Simulation summary

m-HfO2, nitrogen-fluorine pair (N_O–F_i), charge -1, spin 1/2, on the O site with 3 Hf at a mean 2.08 Å, about C1 symmetry, nucleus: O with 4 Hf at 2.12 to 2.29 Å, 2.65 Å from the atom with the most spin / r²SCAN on HSE06 geometries (remark: this charge is never the stable one; in a test radical the isotropic part was over 25% off the all-electron value) / isotropic hyperfine interaction with the oxygen-17 nucleus: -14.1 MHz / anisotropic ¹⁷O hyperfine coupling constant b (A∥ = a + 2b): -4.06 MHz
α-quartz SiO2 (P3221), interstitial N, charge -2, spin 1/2, about C1 symmetry, nucleus: O with 2 Si at 1.71 to 1.76 Å, part of the defect, 2.14 Å from the atom with the most spin / r²SCAN on HSE06 geometries (remark: this charge is never the stable one; in a test radical the isotropic part was over 25% off the all-electron value) / isotropic hyperfine interaction with the oxygen-17 nucleus: -37.1 MHz / anisotropic ¹⁷O hyperfine coupling constant b (A∥ = a + 2b): -46.2 MHz
sapphire (Al2O3), iron substitutional on aluminum (Fe_Al), charge -1, spin 2, about C1 symmetry, nucleus: O with 3 Al at 1.82 to 1.94 Å and 1 Fe at 1.95 Å, 1.95 Å from the atom with the most spin / DD-PBE0 on HSE06 geometries / isotropic hyperfine interaction with the oxygen-17 nucleus: -9.27 MHz / anisotropic ¹⁷O hyperfine coupling constant b (A∥ = a + 2b): -1.66 MHz / ¹⁷O quadrupolar coupling constant CQ: 2.08 MHz / net unpaired spin inside the atomic Voronoi polyhedron: 0.070 electrons